Computed values

Crystal  Space group  System  Functional  Remark  Result
CaMg6Y2  P-31m  neutral Mg interstitial, 54-atom cell  DFT (LDA)  -  N(E) within ~0.4 eV of E_F 0.878 states/eV per atom
trigonal Y3PBi2  #164  neutral phosphorus-site vacancy, 24-atom cell  vdW-DF-cx  -  N(E) within ~0.4 eV of E_F 0.340 states/eV per atom
Si6CGe5  Pm  Sn substituting for Ge (site 2 of 5), 1 in 20  r2SCAN+SOC  -  N(E) within ~0.4 eV of E_F 0.066 states/eV per atom
tetragonal CoTa4P  #97  neutral tantalum antisite on the cobalt site, 24-atom cell  DFT-HSE06  -  N(E) within ~0.4 eV of E_F 0.468 states/eV per atom
trigonal Ni3Pd2Co3  #156  -  DFT-r2SCAN  -  N(E) within ~0.4 eV of E_F 1.012 states/eV per atom; DOS spin polarization near E_F -70.25 %; largest atomic spin magnetic moment 2.082 Bohr magnetons
cubic TaTi3N  #221  neutral tantalum-site vacancy, 40-atom cell  r2SCAN+D3(BJ)  -  N(E) within ~0.4 eV of E_F 0.661 states/eV per atom
NbW3S6Se2  Imm2  Mo substituting for W (next to 6 S), 1 in 6  GFN1-xTB (tight binding)  -  N(E) within ~0.4 eV of E_F 0.445 states/eV per atom
tetragonal Sn2Pt5  #123  gold on the platinum site (12-fold site), 1 in 20  DFT-PBEsol  -  N(E) within ~0.4 eV of E_F 0.274 states/eV per atom
orthorhombic PtPd2Ti3Ge2Si  #38  -  DFT-HSE06  doubtful: the average over energy may be far from the value at the Fermi level itself, and can even change the other way  N(E) within ~0.4 eV of E_F 0.388 states/eV per atom
AuIn  P63/mmc  -  DFT-r2SCAN  -  N(E) within ~0.4 eV of E_F 0.392 states/eV per atom
tetragonal Al4Ni2PtRu  #99  neutral aluminum-site vacancy (next to 6 Al, 4 Ni and 4 Pt), 32-atom cell  r2SCAN+rVV10  -  N(E) within ~0.4 eV of E_F 0.363 states/eV per atom
hexagonal GaZnBa  #187  silicon on the gallium site, 1 in 8  DFT-r2SCAN  -  N(E) within ~0.4 eV of E_F 0.723 states/eV per atom
In3SbTe2  P-3m1  Se substituting for Te, 1 in 8  DFT-HSE06  -  N(E) within ~0.4 eV of E_F 0.281 states/eV per atom
trigonal PtSn2TaSe8  #156  -  DFT-HSE06  -  N(E) within ~0.4 eV of E_F 0.156 states/eV per atom
tetragonal SnAg2Au9  #123  -  HSE03  -  N(E) within ~0.4 eV of E_F 0.287 states/eV per atom
Mo7Ni  Im-3m  neutral Mo vacancy (next to 8 Mo), 32-atom cell  r2SCAN+SOC  doubtful: the average over energy may be far from the value at the Fermi level itself, and can even change the other way  N(E) within ~0.4 eV of E_F 0.907 states/eV per atom
Zr2PtNi3Si4  P-4m2  neutral Ni vacancy (4-fold site), 40-atom cell  DFT-HSE06  -  N(E) within ~0.4 eV of E_F 0.288 states/eV per atom
TiPd6In  P4/mmm  -  DFT-HSE06  -  N(E) within ~0.4 eV of E_F 0.254 states/eV per atom
tetragonal AlPt2Cr  #123  -  r2SCAN+rVV10  -  N(E) within ~0.4 eV of E_F 0.457 states/eV per atom; DOS spin polarization near E_F 38.78 %; largest atomic spin magnetic moment 3.478 Bohr magnetons
orthorhombic Ga4NPAs2  #25  -  OFR2  -  N(E) within ~0.4 eV of E_F 0.034 states/eV per atom
monoclinic Ti6O  #12  -  WC  -  N(E) within ~0.4 eV of E_F 0.916 states/eV per atom
tetragonal Zr12HfMg3  #123  calcium on the magnesium site (site 1 of 2), 1 in 6  DFT-HSE06  -  N(E) within ~0.4 eV of E_F 0.912 states/eV per atom
Rh2Pt  P-3m1  Al substituting for Pt, 1 in 9  DFT-r2SCAN  -  N(E) within ~0.4 eV of E_F 1.303 states/eV per atom
orthorhombic V2CaO4  #63  cadmium on the vanadium site, 1 in 12  DFT-r2SCAN  -  N(E) within ~0.4 eV of E_F 0.341 states/eV per atom; DOS spin polarization near E_F 99.93 %; cell spin magnetic moment 21 Bohr magnetons; largest atomic spin magnetic moment 1.640 Bohr magnetons